Calculated properties

When Au on the Zr site in ZrC (Fm-3m) is calculated with r²SCAN (remark: not checked against measurements), the Au impurity formation energy, referenced to bulk Au and bulk Zr is 7.14 eV.
We ran PBEsol on rescaled r2SCAN geometries on an O interstitial in TiTaN2 (I4_1/amd) (most stable site, O next to 2 Ti and 2 Ta and 4 N, O taken from H2O with release of H2) (remark: not checked against measurements; the real crystal is probably full of vacancies, unlike this ideal one) and found that its dissolution energy neglecting zero-point vibrations is 4.03 eV and its dissolution energy with r2SCAN zero-point correction is 3.85 eV.
We ran PBEsol on r2SCAN geometries on Zn on Mo's site in MoN (Pnma) (rich limits set by the pure elements or spontaneous vacancies, ignoring other compounds) (remark: not checked against measurements; the perfect host can distort, which makes this less sure) and found that its Zn impurity formation energy in the Mo-rich limit, referenced to bulk Zn is 1.54 eV and its Zn impurity formation energy in the N-rich limit, referenced to bulk Zn is 0.47 eV.
We ran DD-PBE0 on r2SCAN geometries on an extra Ni atom in amorphous Y2Si2O7 (charge -1, Fermi level at mid-gap, mean over cells' lowest sites) (remark: not checked against measurements; a learned potential made the glass) and found that its solution energy relative to a free nickel atom is -0.21 eV.
When Al on the Si site in NiSi2 (Fm-3m) is calculated with optB86b-vdW on r2SCAN geometries (remark: not checked against measurements), the Al impurity formation energy, referenced to bulk Al and bulk Si is -0.79 eV.
We ran PBE0-D3(BJ) on r2SCAN+rVV10 geometries on one HF molecule in amorphous SiOₓ with x = 1.5 (modelled as Si44O66) (at one cell's lowest site, centred 2.42 Å from the nearest atom of the undisturbed glass, closest contact H to O 1.48 Å) (remark: not checked against measurements; the glass is a bond-switching model) and found that its dissolution energy (referenced to the free gas, negative if favorable) is -0.48 eV.
When carbon trapped by the hafnium vacancy in HfN (Fm-3m) (C neighboring 1 N, matrix N moved off the regular sites, counting the energy to form the vacancy, diamond as C source, removed Hf sent to its elemental reservoir) is calculated with RPBE on rescaled r2SCAN geometries (remark: not checked against measurements), the dissolution energy neglecting zero-point vibrations is 4.30 eV.
We ran PBEsol on r2SCAN geometries on Mn on the C site in HfC (Fm-3m) (chemical potentials bounded by the elemental phases or spontaneous vacancy formation, competing compounds not considered) (remark: not checked against measurements) and found that its Mn impurity formation energy in the Hf-rich limit, referenced to bulk Mn is 5.23 eV and its Mn impurity formation energy in the C-rich limit, referenced to bulk Mn is 6.45 eV.